CuAu₂Sb₄ (R3̄m); HISS; V/N 24.0 Å³ per atom
Hf₃Ba₄O₁₀ (I4/mmm), uniaxial strain ε = -2% along [001]; r²SCAN; effective mass of electrons 0.51 mₑ